Simulation summary

- P (P-3m1), sheet, 3 layers: rev-vdW-DF2 mean distance to the nearest neighbour 2.270 Å, height between the outermost atoms 10.33 Å, mean spacing of the layers 4.538 Å
- Cu4GaP10 (#160), substitutional silver impurity at the copper site (Ag_Cu) (6-fold site), 1 of 8 replaced: DFT-HSE06 density of states within about 0.4 eV of the Fermi level 0.292 states/eV per atom
- MoCoNi2Si5 (I-4m2), (100) surface, 5.6 Å film: DFT-r2SCAN work function 4.69 eV
- CsPS3 (#71), neutral sulfur vacancy (V_S) (5-fold site), 40-atom supercell, elemental reference states: MACE-MPA-0 (machine-learned potential) formation energy 0.79 eV
- Na3Ba3PBi2 (#157), neutral bismuth vacancy (V_Bi), 27-atom simulation cell: r2SCAN+rVV10 (remark: doubtful: the moment doesn't fit the electron count, so bands are partly filled on this k-mesh) net spin moment of the cell 0.750 μB, largest spin moment on one atom 0.044 μB
- Ru2IrSi3 (#123): DFT-r2SCAN volume 12.7 Å³ per atom
- Ti3B4 (#12), substitutional tin impurity at the titanium site (Sn_Ti) (7-fold site), 1 of 15 replaced: DFT-r2SCAN substitution energy 3.88 eV
- Ti3Ru2Pt(110) surface (#123), thickness t = 8.8 Å: DFT-r2SCAN density of states within about 0.2 eV of the Fermi level 0.587 states/eV per atom
- FeB (Cmcm), Zn substituting for Fe, 1 in 12: PBEsol+DMFT largest lasting moment of a d shell in the paramagnet 0.740 μB, largest instantaneous moment of a d shell 1.804 μB
- Mo3Te4 (R-3), I substituting for Te (3-fold site), 1 in 16: DFT-HSE06 calculated widest gap near the Fermi level 1.122 eV, calculated gap between filled and empty levels 0.000 eV [expt.: undoped Mo3Te4 (hR15, R-3): band gap 0 eV (a metal, no gap)]
- Sc6PtS2 (#189): DFT (LDA) formation energy -1.15 eV per atom
- Nb2Ru2CN (#74): DFT-PBEsol (remark: doubtful) energy of mixing from NbRuN and NbRuC in the P4/nmm structure 0.051 meV/atom